Compound & Space group & System & Theory & Remark & Result \\
\hline
Rb$_2$KAt$_3$ & P$\bar{3}$m1, No. 164 & - & HSE06 & - & mean atomic volume 53.3 A^3/atom \\
TiNbMnRu & P4mm, No. 99 & - & LDA & doubtful & mean carrier speed at the Fermi energy 4.023 10⁵ m/s \\
Pt8Te7Se & R3m & - & r²SCAN+D3(BJ) & - & E$_{form}$ -0.37 eV atom⁻¹ \\
La$_6$SbBi$_5$(010) slab & C2/m, No. 12 & film 6.9 angstroms in thickness & r2SCAN & - & electron work function 3.53 eV \\
MnBe$_3$Se$_4$ & P$\bar{4}$3m, No. 215 & - & r2SCAN & not the ground state & bulk modulus B$_0$ 73 GPa \\
Y$_3$CBi(101) slab & P4/mbm, No. 127 & film 7.9 angstroms in thickness & PET-OMat-S (machine-learned potential) & - & surface energy σ 0.93 J/m² \\
W$_2$TiMoTe$_8$ & P1, No. 1 & neutral tellurium vacancy defect (site 3 of 4), supercell size: 24 atoms & r²SCAN+rVV10 & - & electronic DOS in a window of about ±0.4 eV centered on the Fermi energy 0.483 states/eV per atom \\
MnAl$_5$(10$\bar{1}$0) slab & P$\bar{6}$2m, No. 189 & film 4.0 angstroms in thickness & HSE06 & - & maximum local spin moment 3.792 μ_B \\
TiCo2NiSi2 & P21/m & (010) surface, 7.3 Å film & mBEEF & - & electronic DOS in a window of about ±0.2 eV centered on the Fermi energy 0.659 states/eV per atom \\
Mg$_2$ZnN$_2$(100) slab & I4/mmm, No. 139 & film 9.4 angstroms in thickness & r2SCAN & - & surface energy σ 1.75 J/m² \\
MgLaNi$_2$Si$_2$ & C2/m, No. 12 & substitutional cobalt impurity at the nickel site, 1 out of 8 & HSEsol & - & electronic DOS in a window of about ±0.4 eV centered on the Fermi energy 0.467 states/eV per atom \\
In$_3$Al$_3$P$_2$As$_4$ & P3m1, No. 156 & substitutional germanium impurity at the phosphorus site (next to 4 Al), 1 out of 6 & PBEsol & doubtful & energy of substitution 1.67 eV \\
Rb$_2$ZrCl$_4$Br$_2$(010) slab & C2/m, No. 12 & film 10.9 angstroms in thickness & r2SCAN & - & ionization potential (IP) 7.26 eV \\
Ta$_2$Pd$_4$Ag$_2$Hg & Cm, No. 8 & - & PET-OMAD-S (machine-learned potential) & - & bulk modulus B$_0$ 182 GPa \\
V3Ru4Zn & R-3m & (11-20) surface, 10.5 Å film & WC & - & electron work function 4.54 eV \\
In5GaTeSe5 & Cm & sheet, 2 layers & r²SCAN+D3(BJ) & - & theoretical E$_{gap}$ 1.39 eV \\
Cu$_3$AgZn$_2$Ge$_2$Se$_8$ & C2, No. 5 & - & HSE06 & doubtful: it includes the strain energy of another functional's geometry & ΔH$_{mix}$ relative to Ag$_2$ZnGeSe$_4$ (I$\bar{4}$2m) and Cu$_2$ZnGeSe$_4$ (I$\bar{4}$2m) 7.652 meV/atom \\
Pt$_5$CdP & P4/mmm, No. 123 & neutral cadmium on the phosphorus site, 28-atom host supercell, chemical potentials taken from the elemental phases & PBEsol & - & formation energy E$_f$ 3.92 eV \\
Ba$_2$Au$_6$ZnGa & R$\bar{3}$m, No. 166 & substitutional silicon impurity at the gallium site, 1 out of 4 & optB88-vdW & - & electronic DOS in a window of about ±0.4 eV centered on the Fermi energy 0.393 states/eV per atom \\
ScRuGa$_5$ & P4/mmm, No. 123 & neutral oxygen interstitial, 28-atom host supercell, chemical potentials taken from the elemental phases & SevenNet-0 (machine-learned potential) & - & formation energy E$_f$ -2.41 eV \\
VPd(001) slab & P4/nmm, No. 129 & film 11.9 angstroms in thickness & MEAM (force field) & - & surface energy σ 2.47 J/m² \\
Zr$_2$TaMoC$_4$ & P1, No. 1 & neutral hydrogen interstitial, 32-atom host supercell, chemical potentials taken from the elemental phases & r²SCAN+SOC & doubtful: it includes the strain energy of another functional's geometry & formation energy E$_f$ 0.93 eV \\
TaNb2Ir & P42/mmc & neutral N interstitial, 32-atom cell, from the pure elements & HSE06 & doubtful: it includes the strain energy of another functional's geometry & formation energy E$_f$ 0.58 eV \\
Pb$_7$Se$_3$Te$_4$ & Cm, No. 8 & neutral hydrogen interstitial, supercell size: 42 atoms & r2SCAN & - & largest displacement of a host atom 0.297 Å \\
Mn$_3$Fe$_4$Pd$_3$Ni$_4$ & P4mm, No. 99 & - & r2SCAN & - & bulk modulus B$_0$ 156 GPa \\
Sr$_4$CrFeO$_6$ & C2/m, No. 12 & - & MACE-MPA-0 (machine-learned potential) & not the ground state & Debye characteristic temperature from elastic data 407.8 K \\
BaYAgSSe$_2$ & Cmcm, No. 63 & substitutional antimony impurity at the selenium site, 1 out of 12 & r²SCAN+rVV10 & doubtful & net spin magnetisation per cell 1 μ_B; maximum local spin moment 0.279 μ_B \\
Cs$_2$LiAlCl$_6$ & Fm$\bar{3}$m, No. 225 & substitutional silicon impurity at the aluminum site, 1 out of 4 & LDA & - & net spin magnetisation per cell 1 μ_B; maximum local spin moment 0.343 μ_B \\
V3Cr5 & Cmmm & Nb substituting for V (site 1 of 2), 1 in 12 & HISS & doubtful: it relaxed to a cell whose proportions differ from the given one's by over 8% & electronic DOS in a window of about ±0.4 eV centered on the Fermi energy 0.496 states/eV per atom \\
VO(11$\bar{2}$0) slab & R$\bar{3}$m, No. 166 & film 9.2 angstroms in thickness & PBEsol & doubtful & theoretical E$_{gap}$ 0.00 eV \\
ordered In$_{0.25}$Al$_{0.75}$Te & P6$_3$mc, No. 186 & substitutional arsenic impurity at the tellurium site (site 1 of 4), 1 out of 24 & HSE06+D3(BJ) & - & theoretical largest spacing between adjacent energy levels near the Fermi level 0.771 eV; theoretical energy separation between the highest filled and lowest empty states 0.000 eV \\
Ti$_2$TaMo$_3$ & P3m1, No. 156 & neutral molybdenum vacancy defect (next to 3 Mo, 3 Ta and 2 Ti), supercell size: 36 atoms & HSE06 & - & electronic DOS in a window of about ±0.4 eV centered on the Fermi energy 0.792 states/eV per atom \\